Calculated properties

## Pd3Co2 (P4_132), double counting: fixed, bands: pbesol, kelvin: 600
PBEsol+DMFT at 600 K with a fixed double counting, paramagnetic results
PM-state E_gap (DMFT): 0.0 eV
effective mass enhancement from dynamical mean-field theory: 3.64
coefficient of the T-linear electronic heat capacity per formula unit in DMFT: 142.2 mJ/(mol K²)
largest long-lived local moment of the paramagnet along a single axis from dynamical mean-field theory: 1.63 μ_B
largest DMFT instantaneous on-site magnetic moment (z component): 1.93 μ_B

## Ga6Co7Cr3 (R-3m)
PBEsol+DMFT at 600 K with a fixed double counting, paramagnetic results
PM-state E_gap (DMFT): 0.0 eV
effective mass enhancement from dynamical mean-field theory: 1.80
coefficient of the T-linear electronic heat capacity per formula unit in DMFT: 94.0 mJ/(mol K²)
instantaneous local moment (DFT+DMFT): 2.22 μ_B
long-lived local magnetic moment (DMFT): 0.80 μ_B